{"formula": "amorphous InGaZnO4 with a low mass density of 5.53 g cm⁻³", "case": "metal atom (of those within 4 Å) whose 1s level changes most at interstitial H (charge +1)", "xc": "LAK on r²SCAN geometries", "remark": "such values missed their lab check; a learned potential made the glass; some sites include a lasting rearrangement of the glass", "size of the quadrupole coupling C_Q of ⁷¹Ga (mean over 10 sites where that is Ga) [MHz]": 19.4, "size of the quadrupole coupling C_Q of ⁷¹Ga (lowest of 10 sites where that is Ga) [MHz]": 8.9, "size of the quadrupole coupling C_Q of ⁷¹Ga (highest of 10 sites where that is Ga) [MHz]": 29.3, "scatter (1σ) of the size of the quadrupole coupling C_Q of ⁷¹Ga (over 10 sites where that is Ga) [MHz]": 5.2}